Crystal & System & Functional & Remark & Bader net atomic charge (NAC) of Ga [e] & Q$_{Bader}$(ligands, total) [e] & Displacement of the Ga atom toward the vacuum [Å] & d$_{min}$(Ga–surface) [Å] & Number of surface atoms still bonded to the Ga atom \\
\hline
hexacoordinate site on the (01-12) face of GaF$_3$ & top Ga atom (originally bonded to 6 F) carrying 1 C2H5 (the surface has 1 F fewer), 2.01 nm² cell & r²SCAN+rVV10 & a state may be metastable & 1.88 & -0.25 & 0.12 & 1.99 & 5 \\
GaN(0001) with 75 % Cl coverage relative to top-layer Ga & top Ga atom (originally bonded to 3 N and 2 Cl) carrying 2 I (the surface has 2 Cl fewer), 1.05 nm² cell & r²SCAN+rVV10 & a state may be metastable; the polar slab has an unscreened field & 1.32 & -0.65 & 2.89 & 2.26 & 2 \\